Simulation summary

Compound & Case & Method & Remark & Zn 1s binding energy shift in the initial-state approximation, relative to the Zn mean in the pristine film [eV] & Initial-state ΔBE(Zn 1s) vs. the same atom without the defect [eV] \\
\hline
amorphous InGaZnO4 of low density (4.75 g/cm³) & Zn atom (bonded to 4 O; 3.78 Å from the defect) at an O vacancy (charge 0; the missing O was bonded to 3 In and 1 Ga; nearest metals In at 2.0 Å, Ga at 2.0 Å, In at 2.2 Å, In at 2.5 Å and Zn at 3.5 Å) & r²SCAN & not checked against measurements; a learned potential made the glass; with the core hole its sign may differ & -0.11 & -0.07 \\